Computed values

Calculations on SnSi7 (I-42m) with PBE yield a formation enthalpy of 0.1 eV per atom.